First-principles data

1. aniline adsorbed on β-Si3N4(0001) with 6.0 Cl and 6.0 NH per nm², coverage 0.67 per nm², intact: r2SCAN+rVV10 deformation energy of the surface 0.00 eV, deformation energy of the adsorbate 0.00 eV, interaction energy of the deformed adsorbate and surface -0.41 eV, nonlocal dispersion term of the adsorption energy -0.27 eV
2. α-cristobalite SiO2(101) with 4.9 NH2 per nm², etch step (*O)2Si(OH)2 + H2O(g) + H2O(g) → (*O)Si(OH)3 + *OH + H2O(g) (H2O breaking the Si-O back bond, with a second H2O as the proton's relay; once the site has reacted with 1 H2O), computational cell spanning 1.63 nm² in the surface plane: transition-state theory on rev-vdW-DF2//r2SCAN+rVV10 (remark: r2SCAN+rVV10 missed its lab check on barriers; a higher saddle may lie on the way; a lower path may exist; the products lie above the transition state; the surface is metastable, as it has a lower form) log10 of the rate constant of crossing the barrier in s⁻¹ (from the adsorbed state, 25 °C) -4.4, log10 of the rate constant of crossing the barrier in s⁻¹ (from the adsorbed state, 250 °C) 1.9, log10 of the rate constant of crossing the barrier in s⁻¹ (from the adsorbed state, 600 °C) 5.1
3. O-site vacancy in an amorphous InGaZnO4 model cooled at 3 K/ps, mean over samples: HISS + transition-state theory with r2SCAN prefactors (remark: a learned potential made the glass; not checked against measurements) log10 of the defect's diffusivity in cm²/s (at 100 °C, Fermi level at the conduction band minimum, with trapping at charge 0) -26.2
4. scission of the B–O bond in the borosilicate glass model cluster B(OH)2-OSi(OH)3 by aqueous HF2⁻, 1 M etchant, 4 more waters treated explicitly, associative channel: r2SCAN-D4/SMD//B3LYP-D4 (remark: this method missed its lab check) Gibbs energy barrier at 25 °C (largest rise from the reactants or any minimum reached first) 29.9 kJ/mol, log10 of the Eyring rate per bond in s⁻¹ (25 °C, 1 mol/L of etchant) 7.6
5. hydroxylated monoclinic HfO2(-111) with terminal and bridging OH densities of 2.3 and 2.3 nm⁻² respectively, band of the Hf-O stretch of OH bonded to Hf (one mode per cell) at the reacting site before the step O-H* + SiCl4 → O-SiCl3* + HCl, cell covering 1.3 square nanometres: DFT-PBEsol mean length of the stretching bonds 2.049 Å
6. diamond cubic Si (Fd-3m), S on Si's site next to interstitial Cl, in its lowest form at each charge: DFT-r2SCAN relaxation volume (charge +1, Fermi level at the valence band top) 18.4 Å³, relaxation volume (charge +1, Fermi level at the conduction band bottom) 15.6 Å³, slope of the formation energy with tensile biaxial strain in the (001) plane (charge +1, Fermi level at the valence band top, minimum over orientations) -141 meV/%, slope of the formation energy with tensile biaxial strain in the (001) plane (charge +1, Fermi level at the valence band top, maximum over orientations) -141 meV/%, slope of the formation energy with tensile strain under uniaxial stress along [110] (charge +1, Fermi level at the valence band top, minimum over orientations) -179 meV/%, slope of the formation energy with tensile strain under uniaxial stress along [110] (charge +1, Fermi level at the valence band top, maximum over orientations) 47 meV/%
7. oxygen vacancy in amorphous indium–zinc oxide (In:Zn atomic ratio 1:3), mean over samples: HSE06 (relaxed in HSE06) (remark: a learned potential made the glass; not checked against measurements; the RPA puts such levels lower in energy; some of its traps are shallow in r2SCAN, and may ionise in a larger cell) transition level below conduction band (+2/0, between each charge's most stable site) -0.37 eV
8. metallic rhodium (Rh) (No. 225), randomly distributed substitutional Zr on Rh sites, N_defects/N_sites = 5.8/100, static ions, directional average: r2SCAN + Kubo-Greenwood on PBEsol geometries residual resistivity 17.4 μΩ cm, residual resistivity per defect concentration 3.0 μΩ cm per % of sites